Simulation summary

With HSE06 hybrid DFT, we obtain for O-site C with added H close to the a-HfO2/a-In3GaZn2O8 interface (distance from interface 1 into the amorphous In3GaZn2O8: 2.5 Å) (remark: one site in one model; one charge is only metastable; the glass itself may hold the carrier; the passivant doesn't stay bonded at the defect; includes a wider rearrangement of the stack; its depth differs with its charge; this method missed its lab check) a (+5/+4) charge transition level above the VBM of amorphous In3GaZn2O8 of 2.81 eV, a (+5/+3) charge transition level above the VBM of amorphous In3GaZn2O8 of 2.33 eV and a (+3/-1) charge transition level above the VBM of amorphous In3GaZn2O8 of 2.66 eV.

Calculations on N on O's site near the interface of amorphous Al2O3 on amorphous In3GaZn2O8 (0.1 Å into the amorphous In3GaZn2O8 from interface 1, at a site bonded to 1 Al + 1 Ga + 1 In) with HSE06 hybrid DFT (remark: one site in one model; a metastable level; the glass itself may hold the carrier; includes a wider rearrangement of the stack; not converged with the cell's size; an unsure charge correction; its depth differs with its charge; this method missed its lab check) yield a (+4/-1) charge transition level above the VBM of amorphous In3GaZn2O8 of 2.06 eV.